Simulation summary

Within r2SCAN, CsICl<sub>6</sub> in R-3, no. 148 is found to have a volume of 31 Å³ per atom.